First-principles data

KN3 (P4/mmm), on the lattice of RbN3 by LDA → electron effective mass 0.68 m_0
Ga4TeSe2S (P3m1) by PBE+D3 → electron effective mass 0.11 m_0
Ti2HfSiO8 (Pmmm) by optB88-vdW+U → electron effective mass 0.89 m_0
sodium bismuthate(V) (NaBiO3) (R3c), R3c starting geometry by PBEsol → electron effective mass 0.66 m_0
sodium lithium niobium oxide NaLiNb2O6 (R3), under biaxial strain of -2% in the (0001) plane by r2SCAN → electron effective mass 1.26 m_0
gallium(II) telluride (GaTe), isolated sheet, -1% equibiaxial in-plane strain by LDA → electron effective mass 0.32 m_0
TiMg2SiO6 (R3), uniaxial strain ε = -1% along [1-100] by PBE → electron effective mass 2.18 m_0
indium gallium aluminum antimonide InGa3Al2Sb6 (P3m1) by r2SCAN (remark: doubtful: the gap is so narrow that the bands may be inverted) → electron effective mass 0.03 m_0
ordered Zr0.5Ti0.5O2 (Pmn2_1) by PBEsol → electron effective mass 0.93 m_0
Rb2SBr3I3 (R3m), [0001]–[1-100] shear strain: +3% by GLLB-SC (remark: doubtful) → electron effective mass 0.29 m_0
magnesia (MgO) (R-3m) by PBEsol → electron effective mass 0.40 m_0
Mo4S6SeTe (Pm) by LDA → electron effective mass 0.71 m_0
lithium platinum hydride Li2PtH4 (I4/mmm) by LDA → electron effective mass 0.34 m_0
scandium indium gallium oxide ScInGa2O6 (R3) by PBEsol → electron effective mass 0.29 m_0
diantimony trioxide (Sb2O3) (Pccn), under biaxial strain of +0.5% in the (010) plane by PBEsol → electron effective mass 0.53 m_0
Mg3PAs (Pmm2) by r2SCAN → electron effective mass 0.37 m_0
magnesium metagermanate (MgGeO3) (I4/mcm), P = 7.5 GPa by PBE → electron effective mass 0.31 m_0
silver tantalate (AgTaO3) (Pm-3m), under biaxial strain of -3% in the (001) plane by LDA → electron effective mass 0.34 m_0
Ge2SSe (Pmn21), -1% biaxial strain in the (010) plane by rev-vdW-DF2 → electron effective mass 0.30 m_0
CdSnO3 (Pnma), +2.25% uniaxial strain along [010] by r2SCAN → electron effective mass 0.18 m_0
Mg3STe2 (P-3m1) by r2SCAN+D3(BJ) → electron effective mass 0.27 m_0
cubic double perovskite BYNO by mBJ (remark: doubtful) → electron effective mass 0.89 m_0
ordered Ga0.25Al0.75N (Pm), uniaxial strain ε = -2% along [100] by PBE+D3(BJ) → electron effective mass 0.28 m_0
AlBNAs (R3m) by r2SCAN → electron effective mass 0.35 m_0
ordered GaP0.8As0.2 (Cm) by WC (remark: doubtful) → electron effective mass 0.30 m_0
Mo3WSe2Te6 (P3m1) by rev-vdW-DF2 (remark: doubtful) → electron effective mass 0.52 m_0
sodium platinum oxide Na2PtO2 (Immm), under biaxial strain of -1.2% in the (001) plane by PBE → electron effective mass 0.85 m_0
AlGaAsSb (P3m1), under biaxial strain of -2% in the (0001) plane by rev-vdW-DF2 → electron effective mass 0.30 m_0
barium titanium tin oxide Ba2TiSnO6 (Pmm2), P = 3 GPa by PBE → electron effective mass 0.36 m_0
scandium yttrium aluminum nitride Sc2YAlN4 (Cm) by LDA → electron effective mass 0.26 m_0
ordered W0.25Mo0.75S2 (Pmm2), under biaxial strain of -1% in the (010) plane by GFN1-xTB (tight binding) (remark: doubtful: it relaxed to a cell whose proportions differ from the given one's by over 8%) → electron effective mass 0.88 m_0
copper gallium aluminum oxide Cu2GaAlO4 (Pnnm), under biaxial strain of -4.5% in the (001) plane by PBEsol → electron effective mass 0.66 m_0